Zr4AlC3 [P6_3/mmc, hexagonal], dilute Ag solute by r2SCAN -> solution energy of Ag 0.69 eV, dissolution energy of silver at saturation 0.69 eV, Ag impurity relaxation volume Ω_rel 1.2 Å³